| crystal | symmetry | system | theory | remark | result |
|---|---|---|---|---|---|
| MgNiO3(001) slab | #62 | 9.7 Å film | HSE | - | calculated Eg 1.31 eV |
| Y3Se2(11-20) slab | #167 | 13.7 Å film | r²SCAN | - | work function 2.70 eV |
| FeCo4Ni4(001) slab | #139 | 3.5 Å film | r2SCAN+rVV10 | - | maximum atom-resolved spin moment 3.292 Bohr magnetons |
| GaAl3As2P2 | #6 | - | GGA-PBEsol | - | mean atomic volume 21.6 Å^3/atom |
| Y2CuS2Te2O14 | #2 | - | r²SCAN | - | calculated widest band gap in the vicinity of the Fermi level 1.945 eV; calculated E_LUMO − E_HOMO 1.530 eV |
| Mg3Y2Cu | #194 | - | HSE | - | DOS near EF (about ±0.4 eV) 0.788 states/eV per atom |
| Cd3Se2Te | Imm2 | Bi substituting for Se, 1 in 10 | r²SCAN | - | substitution energy 2.71 eV |
| AlGa3S4I4 | #8 | - | LDA | - | CBM effective mass 0.32 m_0 |
| GaAl2As3(100) slab | #31 | 10.0 Å film | GGA-PBEsol | - | VBM depth below vacuum 5.23 eV |
| SrMg2AuGa(100) slab | #107 | 4.4 Å film | r2SCAN+SOC | - | E_surf 0.85 J/m^2 |
| Sn3Te4 | #166 | As replacing Sn (site 2 of 2), 1 in 12 | HSE | doubtful: it includes the strain energy of another functional's geometry | substitution energy 0.69 eV |
| TaMo3Se7Cl | P1 | middle pair | optB88-vdW | doubtful: it includes the strain energy of another functional's geometry | pair interaction energy (negative = attractive) 0.371 eV |
| Ta4CN | #12 | neutral H interstitial, 36-atom cell, from the pure elements | HSE | doubtful: it includes the strain energy of another functional's geometry | energy of formation 0.17 eV |
| CuTi2O5 | C2/c | neutral O vacancy (3-fold site), 32-atom cell, from the pure elements | MACE-MPA-0 (machine-learned potential) | - | energy of formation 2.75 eV |
| BaCoSe2O8 | #148 | neutral F interstitial, 36-atom cell | HSE | doubtful | calculated widest band gap in the vicinity of the Fermi level 1.127 eV |
| TiPd2Zn3(110) slab | #99 | 6.7 Å film | HSE | - | magnetic moment per atom 0.18 μB per atom |
| ZrNb2VN4(100) slab | #44 | 7.4 Å film | HSE | - | DOS near EF (about ±0.2 eV) 0.329 states/eV per atom |
| Cd4HgSeTe4 | #8 | - | HLE16 | - | hole conductivity effective mass (directional harmonic mean) 0.301 m_0 |
| Ti2Co4Al3 | #164 | - | PBEsol+DMFT | - | largest local d moment surviving at long times in the paramagnet 0.421 Bohr magnetons; maximum instantaneous local moment of a d shell 1.594 Bohr magnetons |
| Pt3Sn2SeS9 | #8 | free-standing 2D crystal, 2 layers | MACE-MPA-0+D3(BJ) (machine-learned potential) | - | energy of cleavage 0.52 J/m^2 |
| Sn3GeSi10 | #160 | neutral Si vacancy (site 7 of 10), 42-atom cell | r²SCAN | - | maximum host-atom displacement Δr_max 2.132 Å |
| NbWMo6 | #123 | neutral Mo vacancy (site 3 of 3), 32-atom cell | r²SCAN | - | DOS near EF (about ±0.4 eV) 0.548 states/eV per atom |
| ZnHfN2(11-20) slab | #156 | 9.7 Å film | HSE | - | calculated Eg 3.12 eV |
| YMnFeSi2(100) slab | #119 | 3.8 Å film | mBEEF | doubtful | work function 3.90 eV |